Calculated properties

[r2SCAN] PtCo2Y6 (Immm): closest Co–Co contact distance = 2.12 Å, first-neighbor distance r(Y–Co) = 2.73 Å, first-neighbor distance r(Y–Pt) = 2.96 Å
[r2SCAN] Co6NiPt (C2/m): closest Co–Co contact distance = 2.43 Å, first-neighbor distance r(Co–Ni) = 2.44 Å, first-neighbor distance r(Co–Pt) = 2.54 Å
[r2SCAN] NbTaMgRa3O9 (P3m1): first-neighbor distance r(Nb–O) = 1.93 Å, first-neighbor distance r(Ta–O) = 1.94 Å, first-neighbor distance r(Mg–O) = 2.16 Å, first-neighbor distance r(Ra–O) = 2.92 Å
[r2SCAN] Ga3Rh4MgSr2 (P-4m2): first-neighbor distance r(Rh–Ga) = 2.48 Å, first-neighbor distance r(Mg–Rh) = 2.56 Å, first-neighbor distance r(Sr–Rh) = 3.26 Å
[r2SCAN] Ga4Co3Mg2 (Fmmm): closest Co–Co contact distance = 2.46 Å, first-neighbor distance r(Co–Ga) = 2.49 Å, first-neighbor distance r(Mg–Co) = 2.84 Å
[r2SCAN] CrLaSi (Pnma): first-neighbor distance r(Cr–Si) = 2.65 Å, first-neighbor distance r(La–Cr) = 3.13 Å
[r2SCAN] La5Ba (P4/mmm): closest La–La contact distance = 3.66 Å, closest Ba–Ba contact distance = 3.82 Å
[r2SCAN+rVV10] C13H17NO2S (P-1): first-neighbor distance r(C–H) = 1.08 Å, first-neighbor distance r(C–O) = 1.23 Å, first-neighbor distance r(C–N) = 1.29 Å, closest C–C contact distance = 1.39 Å, first-neighbor distance r(C–S) = 1.74 Å
[r2SCAN] Sc2MoAg (P4/mmm): first-neighbor distance r(Sc–Mo) = 2.85 Å, first-neighbor distance r(Sc–Ag) = 2.99 Å
[r2SCAN+rVV10] SnGeCl4 (C2/m): first-neighbor distance r(Ge–Cl) = 2.68 Å, first-neighbor distance r(Sn–Cl) = 2.85 Å
[r2SCAN] Y2Ni3ZnSn4 (P-4m2): first-neighbor distance r(Ni–Sn) = 2.46 Å, first-neighbor distance r(Zn–Sn) = 2.61 Å, first-neighbor distance r(Y–Sn) = 3.26 Å
[r2SCAN+rVV10] C19H16O2 (P21): first-neighbor distance r(C–H) = 1.08 Å, first-neighbor distance r(C–O) = 1.24 Å, closest C–C contact distance = 1.33 Å
[r2SCAN+rVV10] C17H17BrClNO3 (P-1): first-neighbor distance r(C–Cl) = 1.75 Å, first-neighbor distance r(C–Br) = 1.90 Å
[r2SCAN] MgMn2Rh3 (P4/mmm): first-neighbor distance r(Mn–Rh) = 2.61 Å, first-neighbor distance r(Mg–Rh) = 2.68 Å
[r2SCAN] Rh12Y2Ge7 (P-6): first-neighbor distance r(Rh–Ge) = 2.36 Å, first-neighbor distance r(Y–Ge) = 3.10 Å
[r2SCAN] Al13Mn4Si4 (F-43m): first-neighbor distance r(Mn–Si) = 2.34 Å, first-neighbor distance r(Al–Si) = 2.40 Å, first-neighbor distance r(Mn–Al) = 2.42 Å
[r2SCAN] In3Mg5Ba2 (Ibam): first-neighbor distance r(Mg–In) = 2.89 Å, first-neighbor distance r(Ba–Mg) = 3.62 Å
[r2SCAN+rVV10] Rb2Hg3Se4 (Ibam): first-neighbor distance r(Hg–Se) = 2.48 Å, first-neighbor distance r(Rb–Se) = 3.49 Å
[r2SCAN] Pt4Ag2Au5 (P-1): closest Pt–Pt contact distance = 2.72 Å, first-neighbor distance r(Pt–Au) = 2.81 Å, closest Au–Au contact distance = 2.82 Å, first-neighbor distance r(Ag–Au) = 2.83 Å
[r2SCAN] thallous pyrophosphate (Tl4P2O7) (C2/c): first-neighbor distance r(P–O) = 1.51 Å, first-neighbor distance r(Tl–O) = 2.54 Å
[r2SCAN+rVV10] C12H11N5O6S (P-1): first-neighbor distance r(O–S) = 1.43 Å
[r2SCAN] PtRuYSi2 (I-4m2): first-neighbor distance r(Pt–Si) = 2.41 Å, first-neighbor distance r(Ru–Si) = 2.41 Å, first-neighbor distance r(Y–Si) = 3.12 Å
[r2SCAN+rVV10] C15H18O5 (P21): first-neighbor distance r(H–O) = 0.97 Å, first-neighbor distance r(C–H) = 1.08 Å, first-neighbor distance r(C–O) = 1.23 Å, closest C–C contact distance = 1.36 Å
[r2SCAN] ZnMgCa (Pnma): first-neighbor distance r(Mg–Zn) = 2.83 Å, first-neighbor distance r(Ca–Zn) = 3.18 Å
[r2SCAN] Pt4MgLa2Si3 (P-4m2): first-neighbor distance r(Pt–Si) = 2.42 Å, first-neighbor distance r(Mg–Pt) = 2.57 Å, first-neighbor distance r(La–Pt) = 3.26 Å
[r2SCAN+rVV10] C26H48N2O4 (P-1): first-neighbor distance r(H–O) = 1.02 Å, first-neighbor distance r(C–H) = 1.08 Å, first-neighbor distance r(C–O) = 1.22 Å, first-neighbor distance r(C–N) = 1.33 Å
[r2SCAN+rVV10] VAg3KSe4 (P-43m): first-neighbor distance r(V–Se) = 2.38 Å, first-neighbor distance r(Ag–Se) = 2.64 Å, first-neighbor distance r(K–Se) = 3.10 Å
[r2SCAN] Zn2PdSc (Fm-3m): first-neighbor distance r(Pd–Zn) = 2.72 Å, first-neighbor distance r(Sc–Zn) = 2.72 Å
[r2SCAN] Sn5Zn2Ca5 (Immm): first-neighbor distance r(Zn–Sn) = 2.75 Å, closest Sn–Sn contact distance = 3.05 Å, first-neighbor distance r(Ca–Sn) = 3.06 Å
[r2SCAN] Ti6PtBi (Pm-3): closest Ti–Ti contact distance = 2.44 Å, first-neighbor distance r(Ti–Pt) = 2.85 Å, first-neighbor distance r(Ti–Bi) = 2.91 Å
[r2SCAN] TbHoO4H2 (Pm): first-neighbor distance r(O–H) = 0.96 Å, first-neighbor distance r(Ho–O) = 2.25 Å, first-neighbor distance r(Tb–O) = 2.27 Å
[r2SCAN+rVV10] TaRb2SBr5 (I4mm): first-neighbor distance r(Ta–S) = 2.19 Å, first-neighbor distance r(Ta–Br) = 2.56 Å, first-neighbor distance r(Rb–Br) = 3.64 Å